Formula, Theory, Shortest adsorbate-to-substrate O–Pt bond distance [angstrom], Length of the O–O bond in the adsorbed state [angstrom]
Pt(111) with adsorbed O2, rev-vdW-DF2, 2.01, 1.40